Calculated properties

[r2SCAN+rVV10 with HSE06 band edges] zinc-blende ZnTe(110) grown on orthorhombic LaYO3(001): VBO (ZnTe − LaYO3) = 1.98 eV, CBO (ZnTe − LaYO3) = -2.34 eV
[r2SCAN+rVV10] hexagonal Ti(10-10)/tetragonal YPO4(100) interface, coincidence cell 3: shortest nearest-neighbor distance across the interface = 2.17 angstrom, interface dipole = 0.616 eV
[r2SCAN+rVV10] rhombohedral NiS(02-21)/orthorhombic BaZnF4(010) interface (remark: this method failed a lab check: work of separation): ideal work of separation = 0.369 J/m2
[r2SCAN+rVV10] tetragonal Mo5Si3(100)/tetragonal W5Si3(100) interface, coincidence cell 3: ideal work of separation = 5.72 J/m2, shortest nearest-neighbor distance across the interface = 2.51 angstrom, contact potential difference Φ(Mo5Si3) − Φ(W5Si3) = -0.258 eV
[r2SCAN meta-GGA] aluminium tantalate (Pbcn): formation enthalpy = -3.22 eV per atom
[r2SCAN+rVV10 with HSE06 band edges] monoclinic InTaO4(110) contacted by fcc Al(111) (remark: this method failed a lab check: a barrier's change between two metals on one substrate): electron injection barrier = 0.745 eV, hole injection barrier = 4.61 eV
[r2SCAN meta-GGA] Pr2InH2 (I4/mmm): rigidity modulus = 28 GPa, modulus of elasticity in tension = 73 GPa
[HSE06 with spin–orbit coupling] In0.875Ga0.125As0.875Sb0.125/GaSb interface, (001) orientation, at the in-plane lattice constant of GaSb: CBO (GaSb − In0.875Ga0.125As0.875Sb0.125) = 0.868 eV, VBO (In0.875Ga0.125As0.875Sb0.125 − GaSb) = -0.421 eV, calculated energy gap of In0.875Ga0.125As0.875Sb0.125 = 0.143 eV, calculated energy gap of GaSb = 0.589 eV